{"formula": "trigonal HfZrN", "sg": "P3m1", "case": "(11-20) facet, 14.5 Å thick film", "xc": "hybrid DFT (HSE06)", "density of electronic states g(E) within roughly 0.2 eV on either side of the Fermi level [states/eV per atom]": 0.494}
{"formula": "rhombohedral Sc2Ag2C", "sg": "R-3m", "case": "(11-20) facet, 9.7 Å thick film", "xc": "r²SCAN+rVV10", "density of electronic states g(E) within roughly 0.2 eV on either side of the Fermi level [states/eV per atom]": 0.471}